Simulation summary

| Compound | Space group | System | observed | Method | Calculated bandgap [eV] |
|---|---|---|---|---|---|
| RuIr | Pmma | - | - | DFT (PBEsol) | 0.00 |
| beta-Ga2Se3 | Cc | under uniaxial strain of +1% in the [010] direction, other dimensions fixed | unstrained Ga2Se3 (β, Cc): band gap 1.98 eV (300 K, electrical) | M05-2X | 4.69 |
| D022 VPt3 | I4/mmm | no spin | - | WC | 0.00 |
| triclinic Sc2Si4O11 | P-1 | - | - | DD-RSH-CAM | 8.61 |